First-principles data

Formula, Space group, Case, Theory, Remark, Result
CuAl2, I4/mcm, "interstitial Al, in an open site, not as a dumbbell, lowest such form found", RPBE + dilute-defect thermodynamics, not checked against measurements, effective (Arrhenius) formation energy at 300 °C (stoichiometric crystal) 1.82 eV; effective (Arrhenius) formation energy at 300 °C (0.2 at.% excess Al) 1.63 eV; effective (Arrhenius) formation energy at 300 °C (0.2 at.% excess Cu) 2.01 eV
elemental silver (Ag), "Fm-3m, cubic", "oxygen diffusing interstitially, H2O and H2 partial pressures of 1 bar each, dilute-solution approximation, compound formation neglected", PBEsol + harmonic transition-state theory on rescaled r²SCAN geometries and vibrations, the same calculation in r2SCAN missed its lab check on diffusivities, log10 of the permeability in atoms/(m s) (100 °C) -22.8; log10 of the permeability in atoms/(m s) (400 °C) -3.4; log10 of the permeability in atoms/(m s) (800 °C) 5.8
gaseous CCl2I, -, name: dichloroiodomethyl radical, binary-encounter-Bethe (BEB) theory on Hartree-Fock orbitals with an ωB97M-V threshold, not checked against measurements, peak total electron-impact ionization cross section 12.7 Å²; electron energy at the peak of the ionization cross section 66 eV
RuO(OH)2⁻ + O dissociation channel of electron attachment to an isolated RuO2(OH)2 molecule, -, -, PBE0-D3(BJ)//ωB97X-D3(BJ), not checked against measurements, thermochemical threshold energy at 0 K 1.98 eV
β-gallium(III) oxide, -, "manganese dopant on a gallium site, charge +1, spin 3/2, on the Ga site with 6 O at a mean 2.00 Å, about Cs symmetry, nucleus: O with 3 Ga at 1.89 to 2.13 Å and 1 Mn at 1.92 Å, 1.92 Å from the atom with the most spin", r²SCAN on HSE06 geometries, -, net spin on the atom (in its Voronoi cell) -0.012 electrons
HfI4 at the β-Si3N4(0001) surface with F and NH densities of 6.0 and 6.0 per nm², -, "molecular adsorbate, areal density 0.67 nm⁻²", r²SCAN+rVV10, -, deformation energy of the surface 0.01 eV; deformation energy of the adsorbate 0.03 eV; interaction energy of the deformed adsorbate and surface -0.62 eV; nonlocal dispersion term of the adsorption energy -0.46 eV; zero-point energy change on adsorption 0.01 eV; highest harmonic wavenumber of the adsorbate 219 cm-1
third transition state in the aqueous cleavage of the Si-Si bond of Si(SiH3)(NH2)(OH)-SiH3 (a cluster model of silicon with nitrogen) by OH⁻, -, "3 further explicit waters, etchant at 1 mol/L, associative path; at this point: H transfer", B3LYP-D4/C-PCM, -, Si-Si distance (bond to the leaving group) 4.112 Å; magnitude of the imaginary frequency 1101 cm-1
Si-terminated hexagonal MoSi2(10-11) with adsorbed MoOBr3, -, -, RPBE//rev-vdW-DF2, "the same calculation in rev-vdW-DF2 missed its lab check; the surface itself rearranges; some starts fell apart, so it may be short-lived", "adsorption energy (negative if bound) -1.48 eV; formation energy (against Mo(s), HBr(g), H2O(g) and H2(g)) -2.40 eV"
rutile germania, "P42/mnm, tetragonal", "silicon diffusing interstitially, path: the lowest for long-range travel along one line, charge +4", DFT-PBEsol, not checked against measurements, migration barrier 0.75 eV; migration volume (positive if pressure raises the barrier) -0.1 Å³; slope of the migration barrier with tensile biaxial strain in the (001) plane 20 meV/%; slope of the migration barrier with tensile strain under uniaxial stress along [100] 5 meV/%
zinc-blende SiGe, F-43m, "interstitial H, an ordered alloy, in the lowest form on its migration path", hybrid DFT (HSE06), not checked against measurements, "lowest principal value of the elastic dipole (positive if it expands the crystal) (charge +1, Fermi level at the valence band top) 4.3 eV; middle principal value of the elastic dipole (positive if it expands the crystal) (charge +1, Fermi level at the valence band top) 4.3 eV; highest principal value of the elastic dipole (positive if it expands the crystal) (charge +1, Fermi level at the valence band top) 8.8 eV"
"amorphous mixed oxide of indium, gallium and zinc in the atomic proportions 1:1:2", -, "O atom (neighbours Ga at 1.80 Å (which has 4 O), Ga at 2.06 Å (6 O), In at 2.11 Å (5 O); 3.51 Å from the defect) at an O vacancy (charge 0; the missing O was bonded to 1 In, 1 Ga and 2 Zn; nearest metals Zn at 1.6 Å, Zn at 1.7 Å, In at 2.1 Å, Ga at 2.9 Å and Ga at 3.7 Å), broadening = 1 eV, energy calibrated to expt. ZnO peak", LAK with a full core hole on r²SCAN geometries, not checked against measurements; a learned potential made the glass; includes a lasting rearrangement of the glass, peak cross-section of the O K-edge absorption (1st of 4 peaks) 0.77 Mb; peak cross-section of the O K-edge absorption (2nd of 4 peaks) 1.01 Mb; peak cross-section of the O K-edge absorption (3rd of 4 peaks) 0.62 Mb; peak cross-section of the O K-edge absorption (4th of 4 peaks) 0.50 Mb
SiBr2Cl on the Si-terminated (10-12) surface of TaSi2, -, -, rev-vdW-DF2, "some starts fell apart, so it may be short-lived", shortest bond from adsorbate Si to surface Ta 2.58 Å; shortest bond from adsorbate Br to surface Ta 2.97 Å; Cl-Si bond length within the adsorbate 2.10 Å; longest Si-Br bond length within the adsorbate 2.44 Å
"short-circuited metal-insulator-metal stack (metal: Al(111), insulator: wurtzite Al0.67Sc0.33N(0001))", -, "sharp-interface monodomain model, 12 cation planes, ordered supercell with zigzag minority-cation chains, Al (fcc, Fm-3m) strained to the film's in-plane cell", PBEsol with a finer k-mesh on r²SCAN+rVV10 geometries, the same calculation in HSE06 missed its lab check; an electrode reconstructed, electron barrier (interface that the polarization points away from) 0.66 eV; electron barrier (interface that the polarization points toward) 0.84 eV; hole barrier (interface that the polarization points away from) 2.18 eV; hole barrier (interface that the polarization points toward) 2.00 eV
bare Cu(111), -, "ordered monolayer of the phosphonic acid C6H7O3P (R-PO(OH)2 → RPO3* + H2, R = phenyl), 4.55 molecules per nm², 2 per cell", rev-vdW-DF2, this kind of calculation missed its lab check; such tilts were far too large, mean tilt of the tails from the surface normal 0.5 degrees
the aqueous equilibrium [Bi(H2O)8]³⁺ + C2H6O7P2²⁻ ⇌ [Bi(C2H6O7P2)(H2O)6]⁺ + 2 H2O, -, "ligand, in any protonation state: 1-hydroxyethane-1,1-diphosphonate", PBE0-D3(BJ)/SMD//B3LYP-D4 with 12 explicit outer waters, the same calculation in ωB97M-V/SMD missed its lab check; the method's mean absolute error on like measurements is 2.2 log units, log10 of the binding constant at 25 °C 10.4
clean (10-10) facet of GaN, -, "etch step *NH + HF(g) → F (on 1 Ga) + *NH-H (HF splitting its H-F bond; once the site has reacted with 1 HF), 0.99 nm² surface cell", transition-state theory on r²SCAN+rVV10, not checked against measurements; a higher saddle may lie on the way, "log10 of the rate of crossing the barrier in s⁻¹ (from the gas at 1 Torr, per free site, 600 °C) 4.6; log10 of the rate constant of crossing the barrier in s⁻¹ (from the adsorbed state, 25 °C) -2.3; log10 of the rate constant of crossing the barrier in s⁻¹ (from the adsorbed state, 250 °C) 4.3; log10 of the rate constant of crossing the barrier in s⁻¹ (from the adsorbed state, 600 °C) 7.9"
Si(100)-(2×1) with H-Si-Si-H surface dimers (one H per dimer atom), -, "reaction Si-H* + MoCp2H2 → Si-MoH2(C5H5)* + CpH (MoCp2H2 = bis(cyclopentadienyl)dihydridomolybdenum), 1.18 nm² supercell", rev-vdW-DF2//r²SCAN+rVV10, r2SCAN+rVV10 missed its lab check on barriers; a higher saddle may lie on the way; a lower path may exist, activation barrier (from the adsorbed state) 1.42 eV; transition-state energy (relative to the separated reactants) 0.94 eV
4H-silicon carbide, "P63mc, hexagonal", "complex formed by a titanium dopant on a silicon site and a carbon vacancy, hk configuration, C(h) and Si(k) sites, total magnetic moment 0 μ_B for q = +2 and 1 μ_B for q = +1", HISS, such values missed their lab check, "relaxation energy (charge +2, from the geometry of charge +1) 0.46 eV; Huang Rhys factor (charge +2, from the geometry of charge +1) 9.6; effective phonon energy (charge +2, along the +2/+1 configuration coordinate) 42 meV; relaxation energy (charge +1, from the geometry of charge +2) 0.45 eV; Huang Rhys factor (charge +1, from the geometry of charge +2) 9.5; effective phonon energy (charge +1, along the +2/+1 configuration coordinate) 41 meV"
"Zn-substituted wurtzite GaN, 12.5% on cation sites, with 4.17% of N sites vacant to compensate", -, "σ = 0, monodomain, single SQS configuration, Ga42Zn6N46", DFT (r2SCAN), the same calculation in r2SCAN+rVV10 missed its lab check, "piezoelectric constant d33 3.0 pm/V; piezoelectric constant d31 -1.6 pm/V; piezoelectric constant d15 -3.5 pm/V; piezoelectric constant d33,f of a clamped film (along c) 2.15 pm/V"
reaction Ru(tmm)(CO)3(g) + 11 H2O(g) → Ru(s) + 7 CO2(g) + 14 H2(g), -, tmm: trimethylenemethane, rev-vdW-DF2, "this method missed its lab check, putting depositions too far uphill", electronic reaction energy 3.61 eV; reaction free energy with each gas at 1 bar (200 °C) -3.24 eV; reaction free energy with each gas at 1 bar (300 °C) -4.16 eV; reaction free energy with each gas at 1 bar (400 °C) -5.12 eV
alpha-aluminum oxide, -, "complex formed by a germanium dopant on an aluminum site and an interstitial hydrogen atom, charge -1, spin 1/2, about C3 symmetry, nucleus: Ge with 1 H at 1.48 Å and 3 O at 1.95 Å, part of the defect and with the most spin", hybrid DFT (HSE06), -, quadrupole coupling eQVzz/h of ⁷³Ge 122 MHz; field-gradient asymmetry η 0.00; net spin on the atom (in its Voronoi cell) 0.471 electrons; net s spin on the atom (in its PAW sphere) 0.320 electrons; net p spin on the atom (in its PAW sphere) 0.148 electrons; net d spin on the atom (in its PAW sphere) -0.002 electrons
gas-phase reaction AsCl2(NMe2) → AsCl2 + NMe2, -, -, ωB97M-V//PBE0-D3(BJ), not checked against measurements, bond dissociation enthalpy at 298 K 248.2 kJ/mol; Gibbs energy of reaction at 298 K and 1 bar 194 kJ/mol; Gibbs energy of reaction at 500 K and 1 bar 156 kJ/mol; Gibbs energy of reaction at 700 K and 1 bar 120 kJ/mol
"gallium zinc oxide (amorphous, 5 Ga per 1 Zn)", -, "Ga atom (neighbours O at 1.84, 1.93, 2.10, 2.15 and 2.26 Å; H at 1.68 Å; nearest metal Ga at 2.93 Å; 1.68 Å from the defect) at interstitial H (charge -1; as H on metal; nearest metals Ga at 1.7 Å, Ga at 2.0 Å, Ga at 2.2 Å, Ga at 2.7 Å and Ga at 2.9 Å)", HSE06 on r²SCAN geometries, such values missed their lab check; a learned potential made the glass; usually not the lowest form at this charge, quadrupole coupling C_Q of ⁷¹Ga -30.6 MHz; field-gradient asymmetry η 0.68
"wurtzite AlN with Mg on 25% of the cation sites and Zr on 25% of the cation sites, with the dopants filling adjacent basal planes in turn", -, "stress-free, Al24Mg12Zr12N48 cell", r²SCAN+rVV10, this method missed its lab check, electromechanical coupling kt² 9.3 %